Computed values

We ran r2SCAN+rVV10 on CO adsorbed on hydroxylated tetragonal SrTiO3(001), SrO-ended, with 3.3 OH that bridge two Sr and 3.3 lattice OH per nm² (coverage 0.83 per nm², intact) (remark: the real surface's reconstruction is left out; the surface is metastable, as it has a lower form; a bond of the surface opens) and found that its shortest bond from adsorbate O to surface Sr is 2.61 Å, its shortest bond from adsorbate C to surface Sr is 2.71 Å, its shortest bond from adsorbate C to surface O is 1.38 Å and its largest change in C-O bond length on adsorption is 0.125 Å.